r2SCAN-D4//ωB97X-D3(BJ) run on protolytic elimination of HCl from BClI₂ + HI to form BI₃ in the gas phase (remark: the same calculation in ωB97M-V missed its lab check on activation energies) finished: enthalpy of the singlet transition state relative to the separated reactants at 298 K = 86.3 kJ mol⁻¹
PBEsol + Kubo-Greenwood run on molybdenum in Im3̄m, randomly distributed substitutional Nb on Mo sites, 12.0 defects per 100 lattice sites, static lattice, directionally averaged finished: electrical resistivity in the T → 0 limit = 3.0 micro-ohm cm, residual resistivity per unit defect concentration = 0.25 μΩ cm per % of sites
TASK on r2SCAN geometries run on F-43m GaSb with [Si_Sb] = 1.1×10²¹ cm⁻³ (6.25% of Sb sites), non-SOC calculation, ordered array of charge-neutral dopants, undoped r2SCAN+rVV10 cell parameters (remark: not checked against measurements) finished: E_VBM − E_F = 0.408 eV, conduction band minimum relative to the Fermi level = 1.317 eV
r2SCAN on HSE06 geometries run on 4H-SiC in P63mc, As on Si's site next to Sc on Si's site, 4H polytype, charge +1, spin 1/2, on the hexagonal site of Si and the quasi-cubic site of Si, about Cs symmetry, nucleus: Sc with 5 C at 2.09 to 2.89 Å, part of the defect, 2.16 Å from the atom with the most spin (remark: transition-metal guests' couplings missed their lab check) finished: a_iso(⁴⁵Sc) = 68.2 MHz, axial ⁴⁵Sc HFC parameter b (A_∥ = A_iso + 2b) = 30.7 MHz
DFT (r2SCAN) run on diffusion of the interstitial O along the coincidence interface of tetragonal MoSi2(110) with Ti-terminated TiN(111), commensurate 4:9 interface supercell, rotated 0.1°, TiN strained 0.9%/0.6% (remark: this method missed its lab check; an idealized interface) finished: defect formation energy at the boundary minus that of the same defect in bulk MoSi₂ = -3.87 eV
r2SCAN+rVV10 run on HNMe2 adsorbed on AlN(10-10), with one OH on each top Al and one H on each top N, intact molecule, surface coverage 1.08 nm^-2 (remark: not checked against measurements; the surface is metastable, as it has a lower form) finished: adsorption energy (negative if bound) = -0.65 eV
r2SCAN+rVV10 run on OH-covered a-SiO₂ with 4.1 OH sites per nm², reaction O-H* + O-SiHMe(OEt)* → (O)2SiHMe* + EtOH (later ligand exchange; following O-H* + SiHMe(OEt)2 → O-SiHMe(OEt)* + EtOH; the grafted Si is bonded to one O of the surface), calculated in a cell of 1.45 square nanometers (remark: one patch of a glass that a learned potential made; the reference surface relaxed to a lower form) finished: ε_HOMO of the product slab relative to the vacuum level after removal of any volatile product = -8.15 eV, slab LUMO energy relative to vacuum after the reaction step (any gaseous product removed) = -1.78 eV, μ_after − μ_before for the surface in this step (per cell, outward component, without any gaseous product) = -0.19 e Å
HISS + one-dimensional multiphonon theory with HSE06 coupling run on monoclinic zirconium dioxide in P2₁/c, Cᵢ center, μ_tot(q = 0) = 0 μB, μ_tot(q = -1) = 1 μB, q = 0 in a metastable atomic configuration (remark: one charge is never the lowest (negative U); a lower electronic state was found; the host also self-traps holes; from an extrapolated curve; other routes probably dominate; depends on where the coupling is taken; such values missed their lab check badly, and real capture can be far faster) finished: hole capture cross-section σ_p at room temperature via direct multiphonon emission, defect charge q = -1 before capture = 2.1e-24 cm²
TASK on r2SCAN+rVV10 geometries run on shorted metal-ferroelectric-metal structure of Pca2_1 ZrO₂(001) with Mo(110) as top and bottom electrodes, 8 cation planes thick, bcc Mo strained to fit the film, abrupt single-domain model, polarization counted from cubic fluorite, with 1/2 O removed and 1/2 F added for each outermost cation at its top interface, at the bottom electrode (remark: the same calculation in r2SCAN+rVV10 missed its lab check; includes any change in the interface's bonding) finished: switching-induced shift of the electron injection barrier (P away from minus toward the electrode) = 0.04 eV
DFT (r2SCAN) run on V_As near the Al₂O₃/As-terminated In₀.₅Ga₀.₅As(001) interface, 1.1 Å deep in In₀.₅Ga₀.₅As, interface 1, top As-terminated In₀.₅Ga₀.₅As(001)/Al₂O₃ interface (remark: one site in one model; one charge is only metastable; the same calculation in HSE06 missed its lab check) finished: +3/+2 trap level above the In₀.₅Ga₀.₅As valence band edge = 0.27 eV, +3/+1 trap level above the In₀.₅Ga₀.₅As valence band edge = -0.06 eV, +2/+1 trap level above the In₀.₅Ga₀.₅As valence band edge = -0.39 eV, +1/0 trap level above the In₀.₅Ga₀.₅As valence band edge = 0.66 eV, 0/-1 trap level above the In₀.₅Ga₀.₅As valence band edge = 0.76 eV
DD-RSH-CAM run on luzonite Ga3AlAs4 in P-43m, Ti on Ga's site, an ordered alloy (remark: this method missed its lab check on levels) finished: zero-phonon line for hole capture in charge state -1 = 1.28 eV, structural relaxation energy after a defect of charge -1 captures a hole = 0.12 eV, mean phonon energy ħω for hole capture at q = -1 = 30 meV, HR factor S, lower limit (h⁺ capture, charge state -1) = 4.0, classical barrier height E_b for nonradiative h⁺ capture at q = -1 = 2.79 eV, peak photon energy emitted if hole capture by the -1 charge state is radiative = 1.16 eV
PBEsol on HSE06 geometries run on β-gallium(III) oxide in C2/m, Oᵢ–Ge_Ga pair, charge 0, spin 1/2, on the Ga site with 4 O at a mean 1.84 Å, about C1 symmetry, nucleus: Ga with 6 O at 1.94 to 2.10 Å, 2.9 Å from the atom with the most spin (remark: this charge is never the stable one) finished: e²qQ/h for ⁶⁹Ga = 11.8 MHz, Voronoi atomic spin population ρ = -0.003 electrons
hybrid DFT (HSE06) run on vacant O site near the interface of orthorhombic-phase HfO₂(100) on amorphous Al₂O₃, interface 2, depth 5.1 Å into a-Al₂O₃, 3 aluminum neighbors (remark: one site in one model; a metastable level; this method missed its lab check; includes rebonding) finished: unrelaxed +1 → 0 transition level above the valence band of orthorhombic HfO₂ = 4.84 eV, structural relaxation energy after vertical charging, q = +1 to q = 0 = 1.60 eV, unrelaxed 0 → +1 transition level above the valence band of orthorhombic HfO₂ = 1.03 eV, structural relaxation energy after vertical charging, q = 0 to q = +1 = 2.22 eV, configuration-coordinate difference ΔQ between the +1 and 0 charge states = 4.5 amu^½ Å
DFT (r2SCAN) run on intermetallic ScAl in Pm3̄m, Ti_Al center, chemical potentials bounded by the elemental phases or spontaneous vacancy formation, competing compounds not considered (remark: not checked against measurements) finished: heat of solution of bulk titanium at the Sc-rich limit = -0.73 eV, heat of solution of bulk titanium at the Al-rich limit = 0.25 eV
LAK on r2SCAN geometries run on amorphous In-Ga-Zn oxide (In:Ga:Zn = 2:3:1), H atom (neighbours Ga at 1.54 Å (which has 3 O); nearest O at 2.64 and 2.77 Å) at an O vacancy with one H 2.3 Å away (charge 0; as H on metal; the missing O was bonded to 2 Ga and 1 Zn; the metals nearest to the vacant site are Ga at 1.6 Å, Zn at 2.6 Å, Ga at 2.9 Å, Zn at 3.4 Å and Ga at 3.4 Å) (remark: not checked against measurements; a learned potential made the glass; this form is never the stable one in HSE06) finished: isotropic hyperfine coupling a_iso(¹H) = 41.1 MHz, principal ¹H hyperfine coupling constant of least magnitude = 37.5 MHz, principal ¹H hyperfine coupling constant of intermediate magnitude = 38.6 MHz, ¹H hyperfine coupling tensor principal component (largest in magnitude) = 47.3 MHz
HISS + one-dimensional multiphonon theory with HSE06 coupling run on hexagonal gallium nitride, S_N–F_N pair, μ_tot(q = +3) = 0 μB, μ_tot(q = +2) = 1 μB, q = +3 in a metastable atomic configuration (remark: one charge is never the lowest (negative U); the pair isn't bound at some charges; one vibration describes it poorly; from an extrapolated curve; near or past the s-wave limit, so it only shows fast capture; such values missed their lab check badly, and real capture can be far faster) finished: electron capture cross-section σ_n at room temperature via direct multiphonon emission, defect charge q = +3 before capture = 9.7e-12 cm²
DFT (r2SCAN) run on amorphous In-Ga-Zn oxide (In:Ga:Zn = 1:4:1), Zn atom (bonded to 4 O; 2.63 Å from the defect) at an O vacancy holding two H (charge +2; as one H on metal and a hydroxyl; the missing O was bonded to 3 Ga and 1 Zn; nearest metals Ga at 1.8 Å, Ga at 2.0 Å, Ga at 2.4 Å, Zn at 2.7 Å and Ga at 3.5 Å) (remark: such values missed their lab check; a learned potential made the glass) finished: C_Q(⁶⁷Zn) = -22.8 MHz, quadrupolar asymmetry = 0.38
LAK on r2SCAN geometries run on amorphous oxide with a metal composition of In:Ga:Zn = 4:1:1, Zn atom (bonded to 4 O; 2.31 Å from the defect) at an O vacancy holding two H (charge +2; as one H on metal and a hydroxyl; the missing O was bonded to 3 In and 1 Zn; nearest metals In at 2.1 Å, In at 2.3 Å, Zn at 2.3 Å, In at 2.6 Å and Ga at 3.3 Å) (remark: such values missed their lab check; a learned potential made the glass) finished: C_Q(⁶⁷Zn) = 47.6 MHz
hybrid DFT (HSE06) run on diamond cubic silicon in Fd3̄m, Te_Si–Bi_Si pair, charge 0, spin 1/2, about C3v symmetry, nucleus: Si with 4 Si at 2.36 Å, 4.48 Å from the atom with the most spin, mean of 3 alike, the lower in isotropic coupling's size of 2 such (remark: probably depends on the cell's size; the isotropic part lacks core polarization) finished: A_iso(²⁹Si) = -13.9 MHz, anisotropic part b of the silicon-29 hyperfine interaction (where A∥ = a + 2b) = -0.12 MHz
r2SCAN+rVV10 run on lone vanadium atom on a free-standing one-layer h-BN membrane with a 21.8° pentagon/heptagon tilt grain boundary of the N-N bonded type, adsorbed from above finished: Bader charge on the V atom = 0.24 e, V magnetic moment (Hirshfeld) = 4.40 μ_B, spin moment of the whole cell (N↑ − N↓) = 5 μ_B, distance of closest approach between V and N atoms = 2.24 Å, distance of closest approach between V and B atoms = 2.61 Å
RPBE on r2SCAN geometries run on V₂AlC in No. 194, Al-site Bi (remark: not checked against measurements; may not be converged with the cell's size) finished: solution energy of Bi relative to bulk Bi and bulk Al = 1.88 eV
HISS run on O-deficient site (V_O) with added F close to the a-ZrO₂/a-Al₂O₃ interface, at a depth of 0.9 Å in amorphous Al₂O₃ from interface 1 (remark: one site in one model; includes a wider rearrangement of the stack; a lower structure may be missing; not checked against measurements) finished: passivation energy with respect to molecular F₂ for E_F at midgap of amorphous ZrO₂ (exothermic < 0) = -4.31 eV, energy of reaction for passivation from HF with 1/2 H₂ given off, Fermi energy at midgap of amorphous ZrO₂ (negative = exothermic) = -1.27 eV
RPBE on r2SCAN geometries run on purple plague in Fm3̄m, Sb in solid solution, chemical potentials bounded by the elemental phases or spontaneous vacancy formation, competing compounds not considered (remark: the same calculation in r2SCAN missed its lab check) finished: Q (V_Al mechanism, equilibrium, Au-rich, from the most stable site) = 1.28 eV, activation energy for Al-vacancy-mediated diffusion at equilibrium under Al-rich conditions, referenced to the most stable site = 2.38 eV
PBEsol ΔSCF on r2SCAN+rVV10 geometries run on hydroxylated monoclinic HfO2(-111), with 2.3 terminal OH, 2.3 bridging OH and 2.3 H2O per nm², Si atom (in Cl4Si2; bonded to Cl and Si, and to 2 O of the surface) of reacted Si2Cl6 (split into Cl4Si2 (on O) and 2 × Cl (on Hf)), coverage 0.76 per nm² (remark: not checked against measurements; other products may be lower) finished: Si 2p3/2 core-electron binding energy shift (ΔCEBE) relative to Si bound to 3 Cl and Si in an isolated Si₂Cl₆ molecule = -2.03 eV
transition-state theory on r2SCAN+rVV10 run on a-GeSe, reaction Ge-Ge + HCl → Ge-Cl + H-Ge of one molecule with one Ge-Ge bond, for a typical Ge–Ge bond of 2.47 Å, with 2 Se and 2 Ge neighbors on the attacked atom and 2 Se and 2 Ge on the leaving atom, whose other bonds make angles of 91°, 102° and 151° with this bond (remark: not checked against measurements; a learned potential made the glass; may be several orders of magnitude too high; the highest of 2 saddles; a higher saddle may lie on the way; no tunnelling or back reaction) finished: log10 of the first-order rate constant in s⁻¹ at 25 °C for a molecule adjacent to the bond = -20.3, log10 of the rate in s⁻¹, normalized per bond, at the equilibrium gas loading for 1 bar and 25 °C = -21.3
RPBE//rev-vdW-DF2 run on reaction HCOOH* → HCO* + OH* on Ru(0001) precovered with 2.9 tmm per nm², 1.02 nm² cell, tmm: trimethylenemethane (remark: the reactant is unbound in this method, so this means little) finished: E_TS − E_IS, with the adsorbed reactant as initial state = 0.24 eV
r2SCAN+rVV10 run on rock salt Al0.67Sc0.33N with Mg on 2.08% of the cation sites and Si on 2.08% of the cation sites, stress-free, one quasi-random Al30Sc16SiMgN48 cell (remark: not checked against measurements) finished: unit-cell parameter a = 4.214 Å
optB86b-vdW on r2SCAN geometries run on silver in Fm3̄m, silver vacancy hopping, diffusion of the material's own atoms (remark: not checked against measurements) finished: migration energy for three-dimensional diffusion = 0.64 eV
rev-vdW-DF2//r2SCAN+rVV10 run on BaF2(111), reaction BaCl* + F* → Ba vacancy + BaFCl(g) at a top Ba atom (originally bonded to 7 F), 1.48 nm² cell (remark: not checked against measurements) finished: etch product desorption energy = 5.52 eV
DFT (r2SCAN) run on dinickel silicide in Pnma, brittle cleavage parallel to the (001) crystallographic plane, Co₂Si prototype, lattice parameters b < a < c, cut across a 0.63 Å interplanar gap, each side ending in Ni finished: decohesion energy without relaxation at a separation of 0.15 Å beyond the equilibrium interplanar spacing = 0.155 J m-2, decohesion energy without relaxation at a separation of 0.3 Å beyond the equilibrium interplanar spacing = 0.511 J m-2, decohesion energy without relaxation at a separation of 0.45 Å beyond the equilibrium interplanar spacing = 0.954 J m-2, decohesion energy without relaxation at a separation of 0.5 Å beyond the equilibrium interplanar spacing = 1.110 J m-2, decohesion energy without relaxation at a separation of 0.6 Å beyond the equilibrium interplanar spacing = 1.421 J m-2, decohesion energy without relaxation at a separation of 0.8 Å beyond the equilibrium interplanar spacing = 2.019 J m-2
TASK run on N dangling bond (backed by two Si) near the interface of Si3N4 on GaN(1-100), at a depth of 3.4 Å in amorphous Si₃N₄ from interface 2 (remark: one site in one model; the same calculation in HSE06 missed its lab check) finished: +1/0 trap level above the GaN valence band edge = 1.29 eV, 0/-1 trap level above the GaN valence band edge = 1.74 eV
hybrid DFT (HSE06) run on near-interface V_C at SiO₂/4H-SiC(11̄00), 2.0 Å into the 4H-SiC from interface 1, at a site bonded to 4 Si, Fermi level at the VBM of 4H-SiC, against graphite (remark: one site in one model; the defect moves or rebonds away from this site; includes a wider rearrangement of the stack; not checked against measurements) finished: ΔH_f (q = +2) = 1.15 eV